Calculated properties

Compound	Space group	System	Method	Result
Ni$_{2}$In$_{3}$ (01-12) surface	P-3m1	non-spin-polarized	r2SCAN	surface energy 1.18 J/m2
TlDyTe$_{2}$	R-3m	-	r2SCAN+rVV10	formation energy -1.24 eV/atom
Mg$_{2}$ZnSeS$_{2}$ (100) surface	Cmc2$_{1}$	-	r2SCAN	surface energy 0.49 J/m2
Bi$_{2}$OsO$_{6}$	P4$_{2}$/mnm	-	r2SCAN	volume 14.9 Å³/atom
VCr$_{2}$ (213) surface	I4/mmm	-	r2SCAN	surface energy 2.85 J/m2
Cu2ThSe3	Cmcm	-	r2SCAN	bulk modulus 81 GPa
La4Si3O12	I-43d	-	HSE06	theoretical least direct gap 6.45 eV
RaHfN$_{2}$	R-3m	-	HSE06	theoretical least direct gap 0.67 eV; theoretical band gap with spin-orbit coupling 0.07 eV